DFT results

| Formula | Symmetry | System | Method | Remark | Result |
|---|---|---|---|---|---|
| H loss from adsorbed CHNH to give CNH* and H* on β-Mo₂N(001) with Mo/N termination | - | - | rev-vdW-DF2 | not checked against measurements; the program warned about an electronic state | energy change of the surface reaction, each species adsorbed on its own 0.05 eV |
| t-phase ZrO₂ (space group P42/nmc) with 6.25 cation% Sc and 6.25 cation% Nb | - | cell and ions relaxed to zero stress, single Zr₂₈Sc₂Nb₂O₆₄ SQS cell | r2SCAN | not checked against measurements | orientationally averaged ε_∞ 5.11 |
| amorphous SiO₂ with 4.1 OH/nm² | - | reaction [C2F3O2]* + MoO2Cl2 → Cl* + [C2F3O2]MoO2Cl at a full inhibitor layer of CF3COOH (bound by CF3COOH + OH* → C2O2F3* + H2O; 3.4 per nm²), 1.45 nm² slab cell, gas phase at 10 Pa | transition-state theory on ωB97M-V//r²SCAN+rVV10 | not checked against measurements; one patch of a glass that a learned potential made; the slab has a lower form; with estimated vibrations | decadic logarithm of the rate coefficient in s⁻¹ for reaction out of the adsorbed state at 400 °C -1.0 |
| single Br-for-Ir substitution 0.6 Å under the terminating Si plane of IrSi(011) | - | lattice parameters b < a < c, Br moves off the lattice site on relaxation | rev-vdW-DF2 | metastable, as the impurity lies lower away from the site | z(Br) − z(top atoms of clean surface) 1.27 angstrom; Br off-centering distance 2.21 angstrom; Br–Si NN distance 2.63 angstrom; Br–Ir NN distance 2.66 angstrom; AIM atomic charge q_Br -0.39 e; maximum relaxation distance of any host atom 0.32 angstrom |
| amorphous In-Ga-Zn oxide (In:Ga:Zn = 1:4:1) | - | Ga atom (bonded to 4 O; 2.96 Å from the defect) at an O vacancy (charge 0; the missing O was bonded to 1 In and 2 Ga; nearest metals Ga at 1.6 Å, Ga at 1.7 Å, In at 2.0 Å, Ga at 3.0 Å and Ga at 3.3 Å) | LAK on r²SCAN geometries | such values missed their lab check; a learned potential made the glass | gallium-71 quadrupolar coupling C_Q 12.9 MHz |
| Si–O bond cleavage in the silicon oxynitride cluster model Si(NH₂)(OH)₂-OSiH₃ by H₃PO₄ in aqueous solution | - | 3 additional explicit H₂O, etchant at 1 mol L⁻¹, associative reaction path | ωB97M-V/C-PCM//B3LYP-D4 | this method missed its lab check; no saddle was found, so a constrained structure stands in for it | G_rel of the 1st TS (forming Si–O bond, 25 °C, zero at separated reactants) 8.0 kJ mol⁻¹ |
| interstitial O in amorphous In-Zn oxide (In:Zn = 1:1) | - | at a site where it rests at charge 0 as a peroxide ion, with O bonded to Zn at 1.96 Å, In at 2.13 Å, and O bonded to Zn at 1.92 Å, In at 2.35 Å, Fermi level at the conduction band minimum, against ½O2 | HISS | a learned potential made the glass; not checked against measurements, and a related check on crystals missed; one site in one model | ΔE_f (charge 0) 0.78 eV; ΔE_f (charge -2) -1.33 eV |
| NH3 adsorbed on Si(100)-(2×1), with one OH and one H on each dimer, and every OH on the same side of the row | - | coverage 0.85 per nm², intact | RPA@PBEsol//r²SCAN+rVV10 | not checked against measurements | adsorption energy, defined as E(adsorbate/surface) − E(surface) − E(free adsorbate) -0.56 eV |
| Si(001)-(2×1):H surface, apart from the reacting sites | - | reaction SnH4(g) → SnH3* + H* (dissociative adsorption) at the two atoms of one dimer (bare Ge and bare Ge), 2.36 nm² surface cell | transition-state theory on r²SCAN+rVV10 | this method missed its lab check on barriers | log10 k (s⁻¹) for barrier crossing from the adsorbed state, 1000 °C 11.7 |
| 4H-SiC | P63mc | interstitial Mg, 4H polytype, charge +2, no free-carrier scattering, 1e20 defects/cm³ | HSE06 (partly with r²SCAN force constants) + T-matrix and Boltzmann transport | the same calculation in r2SCAN missed its lab check on dopants that give free carriers; the defect's scattering is probably a little low; from a small supercell, whose images affect the defect strongly | mean inverse phonon lifetime at 2 THz from defect-induced force-constant changes alone 0.052 ns⁻¹; mean inverse phonon lifetime at 3 THz from defect-induced force-constant changes alone 0.28 ns⁻¹; mean inverse phonon lifetime at 4 THz from defect-induced force-constant changes alone 0.95 ns⁻¹; mean inverse phonon lifetime at 6 THz from defect-induced force-constant changes alone 6.4 ns⁻¹; mean inverse phonon lifetime at 8 THz from defect-induced force-constant changes alone 53 ns⁻¹; mean inverse phonon lifetime at 12 THz from defect-induced force-constant changes alone 160 ns⁻¹ |
| m-hafnium oxide | - | Si–F defect pair (Si(Hf)–F(O)), charge +1, at a 3-fold site of O, C1 symmetry, atom: the defect's Si, with 5 O as neighbours | PBEsol at r²SCAN's lattice | - | largest wavenumber from the one-atom partial Hessian (rest of the lattice frozen) 521 cm⁻¹ |
| antipolar orthorhombic (Pbca) HfO2 with Si on 9.38% of the cation sites | - | stress-free, one quasi-random Hf29Si3O64 cell | LDA | not checked against measurements; the polar phase is strongly distorted | energy relative to the polar o-phase (Pca2_1) 32.8 meV per formula unit |